Compound & Space group & Case & Method & Remark & Average nearest-neighbor outward relaxation at the defect site [Å] & Largest displacement of a host atom [Å] \\
\hline
Ti2HfCN2 & P-3m1 & neutral Hf vacancy, 24-atom cell & DFT-LDA & - & 0.081 & 0.082 \\
Ga$_{2}$TeSe & No. 156 & neutral Te vacancy (site 2 of 2), periodic cell with 32 atoms & PBE+D3(BJ) & - & -0.296 & 0.310 \\
spinel CdIn2O4 & Fd-3m & neutral In-on-Cd antisite, 28-atom cell & GGA-PBEsol & - & -0.069 & 0.070 \\
hexagonal La$_{2}$O$_{3}$ & No. 164 & neutral O vacancy (6-fold site), periodic cell with 30 atoms & GGA-PBE & - & 0.069 & 0.069 \\
GaAlInScO$_{6}$ & No. 146 & neutral Ga vacancy, periodic cell with 40 atoms & GGA-PBEsol & - & 0.230 & 0.360 \\
AgScS$_{2}$ (silver scandium sulfide) & No. 160 & neutral S vacancy (4-fold site), periodic cell with 28 atoms & GGA-PBE & - & -0.422 & 1.878 \\
ZnS (zinc sulfide) & No. 8 & neutral S vacancy (site 4 of 5), periodic cell with 30 atoms & GGA-PBE & - & -0.246 & 0.486 \\
WMoS4 & P-3m1 & neutral S-on-W antisite, 48-atom cell & PBE+D3(BJ) & - & 0.015 & 0.064 \\
intermetallic Mo$_{6}$PtAl & No. 200 & neutral Pt antisite on the Al site, periodic cell with 32 atoms & GGA-PBE & - & 0.024 & 0.024 \\
Ti2CuAl & P4/mmm & neutral Cu-on-Al antisite, 32-atom cell & GGA-PBEsol & - & -0.015 & 0.028 \\
SnPt2Se6 & P-3m1 & neutral Sn-on-Pt antisite, 36-atom cell & r2SCAN+D3(BJ) & - & 0.161 & 0.185 \\
KNi$_{2}$Se$_{2}$ (potassium nickel selenide) & No. 139 & neutral Ni antisite on the Se site, periodic cell with 25 atoms & GGA-PBEsol & doubtful: the cell's symmetry or starting geometry may have kept it from a lower structure & -0.339 & 0.581 \\
hawleyite (CdS) & - & neutral Cd vacancy, periodic cell with 32 atoms & GGA-PBE & - & -0.073 & 0.073 \\
Sb$_{4}$SeTe$_{5}$ & No. 2 & neutral Sb vacancy (next to 2 Se and 4 Te), periodic cell with 30 atoms & PBE+D3(BJ) & - & -0.027 & 0.319 \\
Al$_{3}$GaP$_{3}$As & No. 25 & neutral P vacancy (site 3 of 3), periodic cell with 32 atoms & GGA-PBE & - & -0.150 & 0.213 \\
TiMoSi$_{2}$ (titanium molybdenum silicide) & No. 31 & neutral Si vacancy (next to 3 Mo, 2 Si and 4 Ti), periodic cell with 32 atoms & GGA-PBE & - & -0.019 & 0.206 \\